Computed values

ordered Sn0.4Si0.6 (space group Imm2), under 3 GPa
functional: rMS-RPBEl
N(E) within ~0.2 eV of EF: 0.060 states/eV per atom

CdTi2C (space group R3m)
functional: PBEsol
N(E) within ~0.2 eV of EF: 0.620 states/eV per atom
average Fermi velocity: 2.971 10⁵ m/s
shear modulus (VRH average): 50.37 GPa
isotropic Young's modulus in the Voigt–Reuss–Hill (VRH) scheme: 133.2 GPa
elastic stiffness c11: 256.2 GPa
elastic stiffness c12: 91.31 GPa

NbCo3S4 (space group P-43m)
functional: PBEsol
remark: not the ground state; doubtful: the run may have ended in a false, metastable or unconverged electronic or spin state
N(E) within ~0.2 eV of EF: 0.929 states/eV per atom
electron spin polarization in an energy window around EF: -41.73 %
largest single-site spin moment (m_max): 1.666 Bohr magnetons

Eu2BiSb2 (space group Immm)
functional: HSE06
N(E) within ~0.2 eV of EF: 0.350 states/eV per atom
electron spin polarization in an energy window around EF: 7.94 %
largest single-site spin moment (m_max): 6.994 Bohr magnetons

YRh2B2C (space group I4/mmm)
functional: r2SCAN-L
N(E) within ~0.2 eV of EF: 0.346 states/eV per atom

In2GaNSb2 (space group P3m1), under biaxial strain of +3% in the (11-20) plane
functional: OFR2
N(E) within ~0.2 eV of EF: 0.221 states/eV per atom

Ti2HfSn (space group Cmcm)
functional: HSE03
N(E) within ~0.2 eV of EF: 0.426 states/eV per atom

alpha-Sn, under 1 GPa
functional: LDA
N(E) within ~0.2 eV of EF: 0.053 states/eV per atom